Calculated properties

crystal	space group	system	method	result
Y2NiPdAs2	Pmc2_1	+0.8% uniaxial strain along [010]	DFT-r2SCAN	lattice constant a 4.135 Å; lattice constant b 7.293 Å; lattice constant c 7.621 Å; density 7.120 g/cm³; mean distance to the nearest neighbour 2.581 Å; shortest distance from Ni to its first shell of neighbours 2.333 Å
MnCoZn2	I4/mmm	at 3 GPa	DFT-PBEsol	lattice constant a 3.616 Å; lattice constant c 7.343 Å; density 8.460 g/cm³; mean distance to the nearest neighbour 2.557 Å; shortest distance from Mn to its first shell of neighbours 2.557 Å; longest distance from Mn to its first shell of neighbours 2.577 Å